Computed values

We ran r2SCAN on an O atom (bonded to 2 In and 1 Zn; 2.64 Å from the defect) at interstitial H (charge -1; as H on metal; nearest metals Ga at 1.6 Å, Zn at 2.0 Å, Ga at 2.7 Å, Ga at 2.8 Å and Zn at 3.0 Å) in a-InGaZnO<sub>4</sub> (cooling rate 3 K/ps) (remark: such values missed their lab check; a learned potential made the glass; usually not the lowest form at this charge) and found that its NQCC C_Q for ¹⁷O is 4.38 MHz and its asymmetry parameter η of the electric field gradient tensor is 0.59.